With hybrid DFT (HSE06), we obtain for the oxygen-oxygen pair (O_i–O_i) in m-ZrO2 (charge +1, spin 1/2, about C1 symmetry, nucleus: Zr with 8 O at 2.10 to 2.28 Å, 2.22 Å from the atom with the most spin) (remark: the sign means little, as η is near 1) a quadrupolar coupling constant of ⁹¹Zr of -31.6 MHz and an asymmetry parameter η of 0.91.